{"compound": "ScVAu4", "space_group": "#123", "system": "Ag-for-Au substitution (next to 5 Au, 4 Sc and 1 V), site fraction 1/16", "method": "HSE06", "largest single-site spin moment (m_max) [μ_B]": 2.463}
{"compound": "Mn2SCl2", "space_group": "#12", "method": "optB88-vdW", "largest single-site spin moment (m_max) [μ_B]": 4.250}
{"compound": "LiCrGe2O6", "space_group": "C2/c", "system": "(010) surface, 8.5 Å film", "method": "PBEsol+U", "largest single-site spin moment (m_max) [μ_B]": 2.963}
{"compound": "CsInVCl6", "space_group": "P312", "method": "HSE06", "remark": "not the ground state", "largest single-site spin moment (m_max) [μ_B]": 2.615}